DFT results

## beta-Ag2Te(010) (space group P2_1/c, #14), 4.4 Å thick film
DFT (r2SCAN) results
conduction band minimum below the vacuum level: 3.8 eV

## ScAl3O6 (space group R3, #146), N_O (site 2 of 2), 16.7% N substitution
DFT (r2SCAN) results
remark: doubtful
largest local spin magnetic moment μ_spin: 0.551 μB

## AgIn2(10-11) (space group P-3m1, #164), 10.7 Å thick film
MACE-MPA-0 (machine-learned potential) results
γ_surf: 0.5 J/m²

## AgAlCl4 (space group C2/m), sheet, 1 layer
DFT (LDA) results
ionization potential (IP): 6.5 eV